Computed values

NaSrPtH$_{6}$ (#216) / r2SCAN with the coupling to phonons / linear specific heat coefficient at the r2SCAN level 3.88 mJ/(mol K²)
Ru$_{2}$BeSi (#225) / r2SCAN with the coupling to phonons / linear specific heat coefficient at the r2SCAN level 8.59 mJ/(mol K²)
YNb4TcOs4 (P4/mmm) / r2SCAN with the coupling to phonons / linear specific heat coefficient at the r2SCAN level 23.10 mJ/(mol K²)
Li$_{2}$PdP (#216) / r2SCAN with the coupling to phonons / linear specific heat coefficient at the r2SCAN level 6.17 mJ/(mol K²)